Calculated properties

| compound | symmetry | system | theory | remark | result |
|---|---|---|---|---|---|
| an extra Be atom in organosilicate glass (SiCOH) with CH2 as a quarter of its bridges | - | charge +2, Fermi level at mid-gap, mean over cells' lowest sites | r2SCAN meta-GGA | not checked against measurements; the glass is a bond-switching model | E_sol vs. bulk Be 2.22 eV; E_sol vs. isolated Be atom -1.58 eV |
| MoP | P-6m2 | Y on Mo's site, rich limits set by the pure elements or spontaneous vacancies, ignoring other compounds | optB86b-vdW on r²SCAN geometries | not checked against measurements | Y impurity formation energy in the Mo-rich limit, referenced to bulk Y 0.35 eV; Y impurity formation energy in the P-rich limit, referenced to bulk Y -1.02 eV |
| ScAl | Pm-3m | Cr on Sc's site, rich limits set by the pure elements or spontaneous vacancies, ignoring other compounds | RPBE on r²SCAN geometries | not checked against measurements | Cr impurity formation energy in the Sc-rich limit, referenced to bulk Cr 1.22 eV; Cr impurity formation energy in the Al-rich limit, referenced to bulk Cr 0.36 eV |
| NbN | P-6m2 | Ti_Nb | optB86b-vdW on r²SCAN geometries | not checked against measurements | solution energy of Ti relative to bulk Ti and bulk Nb -0.63 eV |
| interstitial Sn in amorphous Cu50Zr50 | - | relaxed from the largest voids, site-averaged | PBEsol on r²SCAN geometries | not checked against measurements; a learned potential made the glass | E_sol vs. bulk Sn -0.47 eV |
| ZrC | Fm-3m | O_i, energetically most favorable site, O dislodges C and takes its place, 6 Zr and 1 C around O, host C moved off regular sites, for H2O decomposing to dissolved O and free H2 | RPBE on rescaled r²SCAN geometries | not checked against measurements | solution energy without ZPE correction 1.64 eV; solution energy including r2SCAN zero-point energy 1.41 eV |
| NbC | Fm-3m | Cl bound to the Nb vacancy, Cl at Nb vacancy, 5 Nb and 9 C neighbours, host C displaced off lattice sites, vacancy formation included, Cl from HCl releasing H2, elemental Nb reference | r²SCAN+rVV10 on rescaled r²SCAN geometries | not checked against measurements; the defect's cell may have distorted, which slightly raises its energy | solution energy without ZPE correction 7.01 eV; solution energy including r2SCAN zero-point energy 7.02 eV |
| Ta2AlC | P63/mmc | Mn_i | optB86b-vdW on r²SCAN geometries | not checked against measurements | E_sol(Mn) vs. bulk Mn 1.96 eV |